Computed values

| formula | case | theory | mean coordination bond length ⟨Ga–O(phosphoryl)⟩ [angstrom] | average Ga–O distance to the hydroxo ligands [angstrom] | mean Ga–O(water) bond distance [angstrom] | total number of HBs donated to the outer solvating waters | number of solute–outer water hydrogen bonds with the solute as acceptor |
|---|---|---|---|---|---|---|---|
| Ga(C2H5O7P2)(OH)(H2O)2⁻ (aq) | trigonal bipyramidal, singlet, ligand bound by 2 phosphoryl O, protonated at alcohol O and phosphoryl O; ligand, in any protonation state: 1-hydroxyethane-1,1-diphosphonate | B3LYP-D4/C-PCM with 12 explicit outer waters | 1.910 | 1.838 | 2.047 | 3 | 9 |